Calculations on a recoiling C atom in SiC (F-43m) (bonded to 4 Si, 184-atom cell at 0 K, kicked about 3° off [-1-1-1], 3° from pointing at a bonded neighbour, on a line that passes 0.1 Å from the Si atom 1.9 Å ahead) with r²SCAN molecular dynamics (remark: not checked against measurements; from the kinematics of one head-on collision with a free atom) yield a threshold H ion energy for any lasting displacement damage of 157 eV, a threshold He ion energy for any lasting displacement damage of 59.7 eV, a threshold B ion energy for any lasting displacement damage of 44.9 eV, a threshold F ion energy for any lasting displacement damage of 47.2 eV, a threshold Ar ion energy for any lasting displacement damage of 63.0 eV and a threshold As ion energy for any lasting displacement damage of 94.1 eV.